First-principles data

tetragonal Ag2 Bi2 O4 Se2 Zr1 [I4/mmm, tetragonal] by BEEF-vdW -> average volume per atom 17.4 Å^3/atom
tetragonal Co4 Ge6 Mn1 [I$\bar{4}$2m, tetragonal] by HSE06 -> ΔE$_f$ -0.03 eV per atom
Co2ZnSn4 [R-3m] by HISS -> computed energy band gap 0.00 eV
FeCo10Ni [Pmm2], at 15 GPa by HSE06 -> DOS within ~0.4 eV of E$_F$ 0.334 states/eV per atom, near-E$_F$ spin polarization -39.79 %, maximum atom-resolved spin moment 3.169 Bohr magnetons
monoclinic Ga2 O7 Si2 [C2/m, monoclinic] by HSE06 -> computed minimum direct band gap 5.693 eV
orthorhombic Co3 Ni2 Ru1 Ta2 [Cmmm, orthorhombic] by HSE06 -> ΔE$_f$ -0.27 eV per atom
PuAl2 [Cmmm] by LDA -> total magnetic moment per atom 0.00 μ_B/atom
orthorhombic C2 Ga2 Nb5 Ti1 [Amm2, orthorhombic] by HSE06 -> computed energy band gap 0.00 eV